crystal & space group & case & theory & remark & result \\
\hline
Mo2C & Pbcn & cleavage on the (010) plane, ζ-Fe2N-type structure, axes a < c < b, cut between atomic planes 1.54 Å apart, with Mo and C outermost on both sides & r2SCAN & r2SCAN probably overstates the clean faces' magnetism & rigid decohesion energy at an opening of 1.4 Å 5.212 J m-2; rigid decohesion energy at an opening of 1.9 Å 6.238 J m-2; rigid decohesion energy at an opening of 2.6 Å 6.897 J m-2; rigid decohesion energy at an opening of 3.6 Å 7.226 J m-2; rigid separation energy in the large-separation limit 7.330 J m-2 \\
reaction Ru(dmbd)(CO)3* → Ru(CO)3* + dmbd* on Al/Ru-terminated RuAl(110) & - & dmbd: 2,3-dimethylbutadiene & r²SCAN+rVV10//rev-vdW-DF2 & the same calculation in rev-vdW-DF2 missed its lab check; only an estimate, as no saddle converged; the slab's lower magnetic state isn't used & energy barrier for the surface reaction from the adsorbed initial state 1.41 eV; E$_{TS}$ − E(gas-phase reactant) -2.18 eV \\
InMe3 adsorbed on α-cristobalite SiO2(101) with 4.9 NH2 per nm² & - & coverage 0.61 × 10¹⁴ cm⁻², molecular state & rev-vdW-DF2//r²SCAN+rVV10 & not checked against measurements; the surface is metastable, as it has a lower form & electronic adsorption energy ΔE$_{ads}$, exothermic negative -0.97 eV \\
aqueous-phase [Rh(C$_2$H$_3$O$_2$)(H$_2$O)$_5$]2+ & - & octahedral, singlet, ligand bound by 1 carboxyl O; ligand, in any protonation state: acetate & B3LYP-D4/C-PCM with 12 explicit outer waters & - & mean rhodium–carboxyl oxygen bond length 2.013 Å; mean Rh–O(aqua) distance 2.056 Å; count of donated hydrogen bonds to outer-sphere water 9; number of H-bonds accepted from outer-shell waters 3 \\
W diffusion along the Σ13 (31-40)[0001] symmetric tilt grain boundary in hcp Ru & - & - & RPBE & the same calculation in r2SCAN missed its lab check & segregation energy from the Ru lattice interior, most stable bulk site as reference (negative = stable segregation) -0.30 eV \\
amorphous Ga-Zn-O with Ga:Zn = 2:1 & - & H atom (neighbours Zn at 1.63 Å (which has 3 O), Ga at 1.77 Å (4 O); nearest O at 2.35 and 2.54 Å) at an O vacancy holding two H (charge 0; as two H on metals; the missing O was bonded to 2 Ga and 2 Zn; nearest metals Zn at 1.7 Å, Ga at 2.0 Å, Ga at 2.2 Å, Zn at 2.4 Å and Zn at 3.5 Å) & HSE06 on r²SCAN geometries & such values missed their lab check, which had only other elements; a learned potential made the glass & electric quadrupole coupling constant C_Q of the ²H nucleus 0.072 MHz; asymmetry parameter η of the electric field gradient tensor 0.24 \\
amorphous InGaZnO_x (In/Ga/Zn molar ratio 1/2/1) & - & O atom (neighbours Ga at 1.84 Å (which has 4 O), Zn at 1.93 Å (4 O), Zn at 1.96 Å (4 O)), pristine, quenched model 8, 1 eV broadening, energies calibrated against the measured ZnO peak & LAK with a full core hole on r²SCAN geometries & such values missed their lab check; a learned potential made the glass & leading-edge position of the O K-edge XAS at σ$_{abs}$ = 0.25 Mb 532.14 eV; absorption-weighted mean photon energy ⟨E⟩ at the O K edge from 528 to 548 eV 538.58 eV; location of the 1st of 3 maxima in the O K-edge absorption cross-section 533.9 eV; absorption peak position E$_{peak}$ at the O K edge (peak 2 of 3) 537.3 eV; O K-edge photoabsorption peak location (no. 3 of 3) 547.1 eV \\
4H-CSi & No. 186 & Rh$_{\mathrm{Si}}$ defect, 4H polytype, charge 0, spin 1/2, on the hexagonal site of Si, about Cs symmetry, nucleus: Si with 4 C at 1.84 to 1.89 Å, 3.12 Å from the atom with the most spin, mean of 2 alike & r²SCAN on HSE06 geometries & the isotropic part lacks core polarization & ²⁹Si isotropic hyperfine coupling constant 11.7 MHz; silicon-29 dipolar hyperfine coupling constant (A∥ − A$_{iso}$)/2 -0.56 MHz \\